First-principles data

## KFePtO4 (P-1), (001) face
r2SCAN+U results
ionization potential (IP): 2.03 eV

## Li2CN2 (I4/mmm), (101) face
r²SCAN results
ionization potential (IP): 4.71 eV